{"formula": "Mg6MnO8", "sg": "Fm-3m", "xc": "r²SCAN+U", "volume increase of the Li-filled structure relative to the unfilled host [%]": 1.1, "V_avg for Li intercalation [V]": 2.36, "mean binding energy of lithium in the interstices [eV per atom]": 2.36, "energy of the Li-filled structure relative to competing phases [meV atom⁻¹]": 13, "average Li intercalation voltage [V]": 2.36}
{"formula": "wolframite-type FeNbO4", "xc": "r²SCAN+U", "volume increase of the Li-filled structure relative to the unfilled host [%]": 11.5, "V_avg for Li intercalation [V]": 2.07, "mean binding energy of lithium in the interstices [eV per atom]": 2.07, "number of Li atoms inserted per formula unit": 1, "energy of the Li-filled structure relative to competing phases [meV atom⁻¹]": 58}
{"formula": "F6FeMg", "sg": "C2/c, No. 15", "xc": "r²SCAN+U", "volume increase of the Li-filled structure relative to the unfilled host [%]": 2.2, "V_avg for Li intercalation [V]": 6.56, "mean binding energy of lithium in the interstices [eV per atom]": 6.56, "number of Li atoms inserted per formula unit": 0.5, "energy of the Li-filled structure relative to competing phases [meV atom⁻¹]": 39}
{"formula": "CrLuO4", "sg": "I41/amd, No. 141", "xc": "r²SCAN+U", "volume increase of the Li-filled structure relative to the unfilled host [%]": 6.1, "V_avg for Li intercalation [V]": 2.75, "mean binding energy of lithium in the interstices [eV per atom]": 2.75, "number of Li atoms inserted per formula unit": 1, "energy of the Li-filled structure relative to competing phases [meV atom⁻¹]": 102}
{"formula": "CrFeO7V", "sg": "C2/m, No. 12", "xc": "r²SCAN+U", "volume increase of the Li-filled structure relative to the unfilled host [%]": -4.9, "V_avg for Li intercalation [V]": 3.66, "mean binding energy of lithium in the interstices [eV per atom]": 3.66, "number of Li atoms inserted per formula unit": 1, "energy of the Li-filled structure relative to competing phases [meV atom⁻¹]": 52}
{"formula": "F6NiRh", "sg": "R-3, No. 148", "xc": "r²SCAN+U", "volume increase of the Li-filled structure relative to the unfilled host [%]": 6.5, "V_avg for Li intercalation [V]": 4.80, "mean binding energy of lithium in the interstices [eV per atom]": 4.80, "number of Li atoms inserted per formula unit": 1, "energy of the Li-filled structure relative to competing phases [meV atom⁻¹]": 45}
{"formula": "F8GeMn", "sg": "C2/c, No. 15", "xc": "r²SCAN+U", "volume increase of the Li-filled structure relative to the unfilled host [%]": 10.9, "V_avg for Li intercalation [V]": 5.68, "mean binding energy of lithium in the interstices [eV per atom]": 5.68, "number of Li atoms inserted per formula unit": 1, "energy of the Li-filled structure relative to competing phases [meV atom⁻¹]": 29}